- amorphous-phase Sc2O3, one N2 molecule: rev-vdW-DF2 on r2SCAN+rVV10 geometries (remark: not checked against measurements; a learned potential made the glass; for the intact gas, which may also react with the glass) solution energy E_sol at the lowest-energy site (gas-phase reference, negative = bound, median over 5 simulation cells) 1.89 eV
- amorphous hydrogenated silicon-rich nitride (SiN:H) with 13 atomic percent hydrogen (simulation cell Si52N56H16), one Ar atom: r2SCAN on r2SCAN+rVV10 geometries (remark: not checked against measurements; the glass is a bond-switching model) solution energy E_sol at the lowest-energy site (gas-phase reference, negative = bound, median over 5 simulation cells) 0.25 eV
- amorphous SiO2 with one OH group to six Si (modelled as Si36O75H6), one Cl2 molecule: r2SCAN+rVV10 (remark: not checked against measurements; the glass is a bond-switching model) solution energy E_sol at the lowest-energy site (gas-phase reference, negative = bound, median over 5 simulation cells) -0.57 eV, zero-point-corrected solution energy at the lowest-energy site (gas-phase reference, negative when bound, median over 5 cells) -0.54 eV
- amorphous-phase TiSi2O6, one NH3 molecule: rev-vdW-DF2 on r2SCAN+rVV10 geometries (remark: not checked against measurements; a learned potential made the glass; in some cells counted from a lower form of the glass) solution energy E_sol at the lowest-energy site (gas-phase reference, negative = bound, median over 5 simulation cells) -1.18 eV